First-principles data

Compound	Space group	Case	Theory	Remark	Result	experimental value
Ta2VRh	#131	substitutional W impurity at the Ta site, on 1 of 16 sublattice sites	PBEsol	-	energy of substitution 0.4 eV	-
Ti2Ni3Cu3	R32	(10-10) surface, 7.8 Å film	HISS	doubtful: it includes the strain energy of another functional's geometry	surface energy per unit area 2.2 J/m²	-
NaAuSe2	P21/c	-	rMS-RPBEl	doubtful: it includes the strain energy of another functional's geometry	ΔEf -0.5 eV atom⁻¹	-
In3Se4	#166	nanosheet, 2L	HSE06+D3(BJ)	-	calculated bandgap 0.0 eV	In3Se4 (phase not stated): optical gap 0.55 eV (approximate, self-doped n-type)
Nb2FePtSn2	I-42d	neutral Nb vacancy, 24-atom cell, from the pure elements	vdW-DF-cx	doubtful: it includes the strain energy of another functional's geometry	E_form 3.5 eV	-
YbCr2Si2	I4/mmm	Zr substituting for Yb, 1 in 5	r2SCAN	doubtful: it relaxed to a cell whose proportions differ from the given one's by over 8%; 4f moments left out	DOS within ~0.4 eV of EF 0.464 states/eV per atom; spin polarisation of the electronic states near the Fermi level -4.91 %; net magnetic moment of the simulation cell (spin only) 31.54 μ_B; largest local spin magnetic moment μ_spin 3.364 μ_B	-
CaScTiPt2	#119	substitutional Nb impurity at the Sc site, on 1 of 5 sublattice sites	r2SCAN+SOC	doubtful: it includes the strain energy of another functional's geometry	energy of substitution 1.2 eV	-
ZrGaAl	#62	neutral Zr antisite on the Ga site, calculated in a cell of 24 atoms	LDA	-	DOS within ~0.4 eV of EF 0.458 states/eV per atom	-
TiCrAlC(11-20)	#187	film thickness 4.4 Å	PBEsol+DMFT	-	largest screened d-shell local moment in the paramagnetic phase 0.199 μ_B; maximum equal-time d-shell moment 1.918 μ_B; quasi-particle mass in units of the bare band mass 1.153	-
MgInAl	#107	neutral Al antisite on the Mg site, calculated in a cell of 27 atoms	HISS	-	DOS within ~0.4 eV of EF 0.393 states/eV per atom	-
Hf2S3Se	#6	-	rVV10	-	electron effective mass m* 0.56 m0	-
WMoSSe3	#11	nanosheet, thickness 1 layer	r2SCAN+D3(BJ)-ATM	-	electron effective mass m* 0.42 m0	-
Pu2Pt(001)	#62	film thickness 9.2 Å	PBEsol	-	surface energy per unit area 1.2 J/m²	-
HfTi2NbN4	#99	substitutional Cr impurity at the Ti site (site 1 of 2), on 1 of 8 sublattice sites	PBEsol	doubtful	net magnetic moment of the simulation cell (spin only) 1.402 μ_B	-
SrMg2Au	Cmcm	(110) surface, 8.2 Å film	HSE06	-	vacuum work function 3.5 eV	-
Ca2CdI6	C2/m	sheet, 3 layers	HISS	-	calculated bandgap 4.1 eV	-
PtPdNi2SiGe3	#6	-	MACE-MPA-0 (machine-learned potential)	-	bulk modulus K 136 GPa	-
Ca4RhAg3	R-3m	neutral Ag vacancy (next to 3 Ag, 8 Ca and 3 Rh), 32-atom cell	HSE06	-	DOS within ~0.4 eV of EF 0.404 states/eV per atom	-
Ti5In6(001)	#71	film thickness 19.8 Å	HSE06	-	vacuum work function 3.9 eV	-
BaAuSn	P63/mmc	(11-20) surface, 9.4 Å film	PBEsol	-	surface energy per unit area 0.7 J/m²	-
Cd6ZnTe7	#160	-	PBEsol	-	lattice parameter a 4.543 Å; unit-cell parameter c 78.13 Å	-
ScAg2Sb	#123	-	HSEsol	-	DOS within ~0.4 eV of EF 0.215 states/eV per atom	-
Ta5MoMn2Ga4C4	Cm	close pair	PET-OMat-S (machine-learned potential)	-	E(pair) − E(isolated defects) -0.002 eV	-
Mg2Pd5Al(100)	#55	film thickness 8.1 Å	r2SCAN+SOC	-	vacuum work function 4.1 eV	-